DFT results

formula & case & theory & result \\
\hline
wurtzite BeO doped with 8.33% Mg on the cation sites & fully relaxed, single Be$_{44}$Mg$_{4}$O$_{48}$ SQS & r²SCAN+rVV10 & average Bader charge of Be 1.76 e; average Bader charge of Mg 1.73 e; average Bader charge of O -1.75 e \\
monoclinic HfO$_{2}$, space group P21/c, doped with beryllium (9.38% of cation sites) and containing 4.69% compensating oxygen vacancies & fully relaxed, single Hf$_{29}$Be$_{3}$O$_{61}$ SQS & r²SCAN+rVV10 & average Bader charge of Be 1.76 e; average Bader charge of Hf 2.72 e; average Bader charge of O -1.38 e \\